First-principles data

Crystal & Space group & System & Theory & Remark & Result \\
\hline
Ba$_4$Bi$_2$O & I4mm & - & r2SCAN with spin–orbit coupling & The undoped crystal's own electrons and holes change the coefficient by 10 μV/K or more up to 10¹⁸ per cm³ at 600 K and up to 10¹⁹ at 900 K, and the second set's often at heavier doping and lower temperature too. Those values hang on the gap, and on giving electrons and holes the same relaxation time. r2SCAN usually makes a gap too narrow. HSE06 gives these bands a gap of 0.49 eV & intrinsic thermopower at room temperature 78 μV/K; intrinsic thermopower at 600 K 50 μV/K; intrinsic thermopower at 900 K 33 μV/K \\
2H-molybdenum(IV) selenide & P6$_3$/mmc & - & r2SCAN & - & fixed-lattice dE_VBM/dT at room temperature 0.01 meV/K; VBM ZPR (fixed lattice) 5 meV; fixed-lattice ΔE$_{VBM}$(300 K) 5 meV \\
manganese iodate & P2$_1$ & - & HSE06 & - & high-frequency dielectric constant 3.69; refr. index 1.92; birefringence magnitude 0.197; sub-bandgap reflectance 0.100; electronic polarisability 15.7 Å³ per formula unit \\
2H-AgInO2 & P63/mmc & - & r2SCAN with spin–orbit coupling & The undoped crystal's own electrons and holes change the coefficient by 10 μV/K or more up to 10¹⁸ per cm³ at 600 K and up to 10¹⁹ at 900 K, and the second set's often at heavier doping and lower temperature too. Those values, of which some even have their sign reversed, hang on the gap, and on giving electrons and holes the same relaxation time. r2SCAN usually makes a gap too narrow. HSE06 gives these bands a gap of 1.64 eV & intrinsic thermopower at 600 K -370 μV/K; intrinsic thermopower at 900 K -231 μV/K \\
bismuth scandium oxide & C2/c & - & r2SCAN & - & maximum Pockels coefficient r$_{max}$ 0.00 pm/V; maximum n³r 0.00 pm/V; maximum electro-optic figure of merit n³r/ε (ε along the field) 0.00 pm/V \\
C3H5LiO2 & P21/c & electrons & HSE06 with spin–orbit coupling & - & Seebeck coefficient (1e+18 cm⁻³ doping, 600 K) -719 μV/K; Seebeck coefficient (1e+19 cm⁻³ doping, 600 K) -521 μV/K; Seebeck coefficient (1e+20 cm⁻³ doping, 600 K) -323 μV/K; Seebeck coefficient (1e+21 cm⁻³ doping, 600 K) -136 μV/K \\
ZrCl3 & C2/m & at 300 K & r2SCAN+rVV10 & - & size of cubic forces relative to harmonic forces in per cent for classical thermal motion 19; Γ$_{4ph}$ as a percentage of Γ$_{total}$ for heat-carrying phonons 14; percentage of κ$_{lat}$ carried by phonon coherences 5 \\
Cu$_2$HgSnS$_4$ & Pmn2$_1$ & - & r2SCAN with spin–orbit coupling & The undoped crystal's own electrons and holes change the coefficient by 10 μV/K or more up to 10¹⁹ per cm³ at 300 K, up to 10²⁰ at 600 K and up to 10²⁰ at 900 K, and the second set's often at heavier doping and lower temperature too. Those values, of which some even have their sign reversed, hang on the gap, and on giving electrons and holes the same relaxation time. r2SCAN usually makes a gap too narrow. HSE06 gives these bands a gap of 0.74 eV & Seebeck coefficient at zero doping and 300 K with 1/τ(E) ∝ DOS(E) -32 μV/K; Seebeck coefficient at zero doping and 600 K with 1/τ(E) ∝ DOS(E) -29 μV/K; Seebeck coefficient at zero doping and 900 K with 1/τ(E) ∝ DOS(E) -28 μV/K \\
LaCu$_2$Si$_2$ & I4/mmm & - & r2SCAN & - & average self-force constant of La 135 N/m; average self-force constant of Cu 83 N/m; average self-force constant of Si 141 N/m \\
aluminum orthoarsenate & I-4 & - & r2SCAN & - & frequency of the highest polar LO mode 1036 cm⁻¹ \\
ZrBeSi & P6$_3$/mmc & electrons as charge carriers & HSE06 with spin–orbit coupling & - & Seebeck coefficient (1e+18 cm⁻³ doping, 900 K) -17 μV/K; Seebeck coefficient (1e+19 cm⁻³ doping, 900 K) -18 μV/K; Seebeck coefficient (1e+20 cm⁻³ doping, 900 K) -23 μV/K; Seebeck coefficient (1e+21 cm⁻³ doping, 900 K) -56 μV/K \\
barium hexafluorostannate & R-3 & - & r2SCAN & - & Ba RMS displacement per axis at 0 K 0.039 Å; Sn RMS displacement per axis at 0 K 0.035 Å; F RMS displacement per axis at 0 K 0.067 Å \\